{"compound": "Co5Ge2Si3", "space_group": "C2/m", "method": "r2SCAN", "remark": "doubtful: it includes the strain energy of another functional's geometry", "formation enthalpy [eV per atom]": -0.12}
{"compound": "NbN (niobium nitride)", "system": "(11-20)-oriented slab, roughly 8 Å in thickness, outermost Nb sites occupied by Hf", "method": "PBE", "average nearest-neighbor distance ⟨dNN⟩ [Å]": 2.135, "distance between the outermost atomic planes [Å]": 6.038, "shortest interatomic distance between a substituted site and the remainder of the film [Å]": 2.060}
{"compound": "MgZnSnO4", "space_group": "Imma", "method": "PBE", "formation enthalpy [eV per atom]": -1.85}
{"compound": "HfTiN", "space_group": "Cmmm", "system": "Pb substituting for Hf, 25% Pb", "method": "r2SCAN", "unit cell dimension a [Å]": 6.920, "b [Å]": 7.920, "c lattice constant [Å]": 3.124, "⟨dNN⟩ (dopant site, 3-fold coordination) [Å]": 2.546, "volume change per atom [%]": 3.129}